tetragonal Ag2 Hg1 O4 Si1 [I-42m, no. 121] by r2SCAN meta-GGA => lowest optical phonon frequency at Γ (imaginary shown as negative) -31.31 cm-1
tetragonal Mg4 Pd1 Tl1 [I422, no. 97] by r2SCAN meta-GGA => lowest optical phonon frequency at Γ (imaginary shown as negative) 70.40 cm-1